Within DFT-HSE06, rhombohedral Na2LiCu3C6 in #155 is found to have a mass density of 2.291 g/cm3, a nearest-neighbor distance averaged over all atoms of 1.713 Å, a unit-cell edge length a of 7.311 Å, a lattice constant c of 14.83 Å and a mean distance d_avg of the 2 nearest atoms from the Cu site of 1.859 Å.

Within DFT-HSE06, CaInZnSi2 in I-4m2 is found to have a cell volume per atom of 21.2 A^3/atom.

Within SevenNet-l3i5 (machine-learned potential), rhombohedral ordered Cd0.875Zn0.125S0.875Se0.125 in #160 is found to have a cell volume per atom of 25.9 A^3/atom.

triclinic Sc2W2BC2 in #1 was studied in DFT-r2SCAN, where its cell volume per atom equals 13.4 A^3/atom.

Within DFT-r2SCAN, monoclinic Hf3Ni2Si3Ge in #8 is found to have a density of states within about 0.2 eV of the Fermi energy of 0.317 states/eV per atom.

tetragonal ordered PdCoSi0.75Ge0.25 in #107 was studied in PET-OMat-S (machine-learned potential), where its lowest optical phonon frequency at Γ (imaginary shown as negative) equals 75.89 cm-1.

Within MVS, trigonal MnS2 in #164 (+3.6% biaxial strain in the (0001) plane, other dimensions held) is found to have a density of states within about 0.2 eV of the Fermi energy of 0.187 states/eV per atom, an average Fermi velocity of 3.740 10⁵ m/s, a spin polarisation in the vicinity of the Fermi level of 90.98 % and a maximum spin magnetic moment on a single atom of 3.428 μ_B. Experiment gives unstrained MnS2 (Pa-3) an ordered moment of 5 μB (for Mn, 4.2 K).

orthorhombic SrCu2O3 in #59 was studied in DFT-PBEsol, where its unit-cell edge length a equals 3.922 Å, its lattice constant b equals 11.44 Å, its lattice constant c equals 3.500 Å, its mass density equals 5.559 g/cm3, its nearest-neighbor distance averaged over all atoms equals 2.007 Å and its shortest center-to-vertex distance in the Sr coordination polyhedron equals 2.615 Å.